DFT results

Formula  Case  Theory  Remark  Quadrupole coupling C_Q of ¹⁷O [MHz]  Field-gradient asymmetry η
InGaZnO4 (amorphous)  O atom (bonded to 1 In and 2 Ga; 2.88 Å from the defect) at an O vacancy holding one H (charge -1; as H on metal; the missing O was bonded to 1 Ga and 3 Zn; nearest metals Zn at 1.8 Å, Zn at 1.9 Å, Zn at 2.0 Å, Ga at 3.0 Å and In at 3.3 Å)  r²SCAN  such values missed their lab check; a learned potential made the glass; it may ionize in a larger cell; metals trap two of the electrons, and in HSE06 such forms are almost never as stable as charge +1  5.74  0.77